Calculated properties

r2SCAN+U shifted to the HSE06 gap run on K3Mn(CO3)(PO4) (P21/m) finished: refractive index along the b axis at 589 nm = 1.56, RI (589 nm, ⊥ bc plane) = 1.61, RI at 589 nm (along c) = 1.63
r2SCAN+rVV10 run on ScSe2 (P-1) finished: average volume of scandium atoms by Bader partitioning = 11.1 Å³, average volume of selenium atoms by Bader partitioning = 32.3 Å³
r2SCAN+rVV10 run on barium yttrium gold selenide BaYAuSe3 (P21/m) finished: n(Ba 5p) per atom summed over filled states = 6.0, barium 5p band centre (filled states only, valence band top at zero) = -13.15 eV, n(Y 4d) per atom summed over filled states = 1.8, n(Au 5d) per atom summed over filled states = 9.7, gold 5d band centre (filled states only, valence band top at zero) = -3.88 eV, n(Se 4p) per atom summed over filled states = 4.9
DFT (r2SCAN) run on vanadium selenide V5Se4 (C2/m) finished: V 3d projected DOS at the Fermi level (states/eV per V atom) = 0.035, Se 4p projected DOS at the Fermi level (states/eV per Se atom) = 0.005
r2SCAN+rVV10 run on C6H8CoO4 (C2/c) finished: spontaneous magnetization = 0.21 T
DFT (r2SCAN) run on nickel indium selenide Ni2InSe3 (P-3m1) finished: DOS at EF = 0.31 per eV per atom
r2SCAN+rVV10 run on lanthanum aluminum telluride LaAlTe3 (C2/m) finished: formation energy per atom = -1.14 eV/atom
DFT (r2SCAN) run on ZrCu2 intermetallic (Cmcm) finished: imaginary part of the dielectric constant due to interband transitions at 3 eV = 12, imaginary part of the dielectric constant due to interband transitions at 5 eV = 12
DFT (r2SCAN) run on Mn6Si2B (P-62m) finished: site-projected magnetic moment of Si = -0.18 Bohr magnetons, site-projected magnetic moment of B = -0.28 Bohr magnetons
r2SCAN+rVV10 run on C18H16CoN6O2S2 (P-1) finished: electron effective mass along a direction 5° from [1−1−1] = 28 m0
r2SCAN shifted to the HSE06 gap run on Rb3BaBi(P2O7)2 (P21) finished: RI at 589 nm (31° from the c axis) = 1.65, refractive index along the b axis at 589 nm = 1.65, real part of the refractive index at 589 nm with the electric field 48° off the a axis = 1.67
DFT (r2SCAN) run on dysprosium gold germanide DyAuGe (P63mc) finished: plasma energy = 1.18 eV, root-mean-square Fermi velocity = 2.99 ×10⁵ m/s, ρ0 × λ = 150 ×10⁻¹⁶ Ω m², lowest plasma frequency ωp = 0.80 eV, ωp,max = 1.34 eV, product of bulk resistivity and mean free path (ρ0λ) along the optimal axis = 122 ×10⁻¹⁶ Ω m²